Computed values

r2SCAN predicts that tetragonal ScMnGe (I4/mmm, no. 139) has a mean density of states in a window of roughly ±0.2 eV centred on EF of 0.829 states/eV per atom, a spin polarization around the Fermi energy of -31.77 % and a highest spin magnetic moment among all atomic sites of 3.677 μ_B.
HSE06 gives the (110) surface of Ta5Fe (P4/mmm) (9.0 Å film) a computed bandgap energy of 0.00 eV.
r2SCAN predicts that a Na-for-Si substitution in zinc silicate phase II (1-in-6 replacement) has a net spin magnetization integrated over the cell of 3 μ_B and a highest spin magnetic moment among all atomic sites of 0.580 μ_B.
TASK gives ZnAl2O4 spinel (Fd-3m) a computed maximum gap around the Fermi energy of 5.995 eV and a computed ε(lowest unoccupied) − ε(highest occupied) of 5.995 eV.
r2SCAN gives the (010) surface of Tl2HgSe2 (Pbam) (17.1 Å film) an average nearest-neighbour interatomic distance of 2.709 Å, a slab thickness between the outermost nuclei of 15.65 Å and a smallest interatomic separation of 2.438 Å.
PBEsol gives orthorhombic TiVMo2Pd2 (Imma, no. 74) a mean density of states in a window of roughly ±0.4 eV centred on EF of 0.697 states/eV per atom, a G_VRH of 82.83 GPa, an isotropic Young's modulus in the Voigt–Reuss–Hill (VRH) scheme of 220.1 GPa, a max. Γ phonon freq. (computed cell) of 289.6 cm^-1, a ΔE_mix vs. P4/nmm VMoPd and P4/nmm TiMoPd of -7.039 meV per atom and a Poisson's ratio (Voigt–Reuss–Hill average) of 0.329.
PBEsol gives the (10-10) surface of ScHf2N3 (P-3m1) (5.5 Å film) a work function Φ of 4.19 eV.
PBEsol gives an Ir-for-Pt substitution in rhombohedral SrMg2Pt (R3m, no. 160) (1-in-8 replacement) a substitutional energy of 1.26 eV.
TM predicts that the tetragonal K2MgGeSe4(001) surface (I-42m, no. 121) (10.0 Å slab) (remark: doubtful: it includes the strain energy of another functional's geometry) has an E_surf of 0.86 J/m².
r2SCAN gives the tetragonal Co3Ni2Si5(110) surface (P4/mmm, no. 123) (5.9 Å slab) a mean density of states in a window of roughly ±0.2 eV centred on EF of 0.432 states/eV per atom.
vdW-DF3-opt1 predicts that a neutral La self-interstitial in hexagonal LaTa6Sn6 (P6/mmm, no. 191) (26-atom supercell, referenced to the pure elements) (remark: doubtful: it includes the strain energy of another functional's geometry) has a defect formation enthalpy ΔHf of 2.35 eV.
PBEsol gives a Fe-for-Al substitution (next to 4 P) in monoclinic In3Al2NP4 (Cm, no. 8) (1-in-6 replacement) (remark: doubtful: the moment doesn't fit the electron count, so bands are partly filled on this k-mesh) a net spin magnetization integrated over the cell of 4.559 μ_B and a highest spin magnetic moment among all atomic sites of 3.087 μ_B.
LDA gives the triclinic Pd5Au4Ag2(100) surface (P-1, no. 2) (4.8 Å slab) a computed bandgap energy of 0.00 eV.
r2SCAN predicts that a neutral Mg-on-Ni antisite in monoclinic SrMg11Ni (C2/m, no. 12) (simulation box of 52 atoms) has a mean density of states in a window of roughly ±0.4 eV centred on EF of 0.497 states/eV per atom.
EAM (force field) gives the tetragonal Ag2Cu3(101) surface (P4/nmm, no. 129) (11.3 Å slab) an E_surf of 1.18 J/m².
HSE06 predicts that the (101) surface of Pt4NiAu (P4/mmm) (10.7 Å film) has a mean density of states in a window of roughly ±0.2 eV centred on EF of 0.431 states/eV per atom, a spin polarization around the Fermi energy of -3.45 % and a highest spin magnetic moment among all atomic sites of 1.477 μ_B.